Crystal & Space group & System & Functional & Result \\
\hline
tetragonal ZnCoIr₂(110) slab & P4mm & thickness t = 7.6 Å & HSE06 hybrid DFT & theoretical band gap 0.00 eV \\
orthorhombic PdNi₄ & Immm & - & DFT (PBEsol) & volume per atom 11.3 Å³ per atom \\